With LDA, we obtain for tetragonal Mg3BN3 [P4/mmm] (+1% (001) biaxial strain) a computed smallest valence-to-conduction band gap at the same k-point of 0.414 eV.
Calculations on rhombohedral Sn4Au2Pd [R-3m] (uniaxial [0001] strain of +2%) with HISS+SOC yield a N(E) within ~0.2 eV of EF of 0.349 states/eV per atom, an energy difference ΔE with respect to the unstrained lattice of 2.455 meV per atom and a tension-positive uniaxial stress of 1.806 GPa.